First-principles data

## double perovskite strontium gadolinium tantalate
r2SCAN results
remark: the magnetic order is undecided
largest site-resolved magnetic moment: 6.84 Bohr magnetons
Js: 0.57 T
energy of the lowest non-ferromagnetic order relative to the ferromagnetic state: 0.0 meV per magnetic atom

## Ga3O7P in R3m, #160, carriers: holes
HSE06 with spin-orbit coupling where it matters, averaged at 300 K, over all directions results
direction-averaged hole mass from HSE06: 2.95 m0

## PtMg16Sr7P16 in Cm, #8
PBEsol results
bulk modulus K: 55 GPa

## alpha-zirconium oxide phosphate in C2/m, #12, (10-1) surface plane
r2SCAN results
ionization energy: 7.1 eV